Computed values

[r²SCAN+rVV10 with HSE06 band edges] film of C2/m ZnV2O6(10-1) on I41/a BaAu2O4(112): hole barrier from ZnV2O6 into BaAu2O4 = -1.61 eV, electron barrier from BaAu2O4 into ZnV2O6 = -1.03 eV
[r²SCAN+rVV10 with HSE06 band edges] R-3m GeSb2Te4(0001) on Pnma CuSbS2(100): hole barrier from GeSb2Te4 into CuSbS2 = 0.436 eV, electron barrier from CuSbS2 into GeSb2Te4 = -0.976 eV
[r²SCAN+rVV10 with HSE06 band edges] film of I-42d CuGaSe2(110) on Pnma MoO3(100): hole barrier from CuGaSe2 into MoO3 = 2.47 eV, electron barrier from MoO3 into CuGaSe2 = 0.631 eV
[r²SCAN+rVV10 with HSE06 band edges] R-3c Cr2O3(01-12) on P21/c TaON(100): hole barrier from Cr2O3 into TaON = -0.370 eV, electron barrier from TaON into Cr2O3 = 1.10 eV
[r²SCAN+rVV10 with HSE06 band edges] Pa-3 SrN2O6(100) on Fd-3m Si(100): hole barrier from SrN2O6 into Si = -4.68 eV, electron barrier from Si into SrN2O6 = -0.0107 eV
[r²SCAN+rVV10 with HSE06 band edges] film of F-43m InSb(110) on I-4 BAsO4(100): hole barrier from InSb into BAsO4 = 6.53 eV
[r²SCAN+rVV10 with HSE06 band edges] film of P63/mmc K3Sb(0001) on F-43m CdS(110): hole barrier from K3Sb into CdS = 2.20 eV, electron barrier from CdS into K3Sb = 0.957 eV
[r²SCAN+rVV10 with HSE06 band edges] film of P-4m2 InGaP2(100) [zincblende (110)] on Fd-3m Si(110), fit 3: hole barrier from InGaP2 into Si = -0.169 eV, electron barrier from Si into InGaP2 = 0.496 eV
[r²SCAN+rVV10 with HSE06 band edges] film of P4/nmm ThOTe(001) on F-43m BN(100): hole barrier from ThOTe into BN = 0.784 eV, electron barrier from BN into ThOTe = -4.47 eV
[r²SCAN+rVV10 with HSE06 band edges] P-3m1 PtS2(0001) on Fm-3m MgO(100): hole barrier from PtS2 into MgO = 0.579 eV, electron barrier from MgO into PtS2 = -4.91 eV
[r²SCAN+rVV10 with HSE06 band edges] film of P42/mnm GeO2(110) on R-3m SrCN2(11-20): hole barrier from GeO2 into SrCN2 = -0.882 eV, electron barrier from SrCN2 into GeO2 = -1.54 eV
[r²SCAN+rVV10 with HSE06 band edges] Immm RbO(001) on F-43m BAs(110): hole barrier from RbO into BAs = -0.00385 eV, electron barrier from BAs into RbO = 1.74 eV
[r²SCAN+rVV10 with HSE06 band edges] F-43m ZnTe(110) on Pn-3m Cu2O(110): hole barrier from ZnTe into Cu2O = 0.0411 eV, electron barrier from Cu2O into ZnTe = 0.123 eV
[r²SCAN+rVV10 with HSE06 band edges] I-42d MgGeP2(110) on Cmce P(010): hole barrier from MgGeP2 into P = -1.03 eV, electron barrier from P into MgGeP2 = 0.658 eV
[r²SCAN+rVV10 with HSE06 band edges] Cmcm Ca3VN3(001) on I-42d CuInS2(110): hole barrier from Ca3VN3 into CuInS2 = -0.0927 eV, electron barrier from CuInS2 into Ca3VN3 = 0.626 eV
[r²SCAN+rVV10 with HSE06 band edges] F-43m InSb(110) on P-43m Cu3NbSe4(110): hole barrier from InSb into Cu3NbSe4 = 0.939 eV, electron barrier from Cu3NbSe4 into InSb = -1.12 eV